We ran GGA-PBE on Ti6AlSiC4 (No. 187) and found that its density of states within about 0.4 eV of the Fermi level is 0.322 states/eV per atom.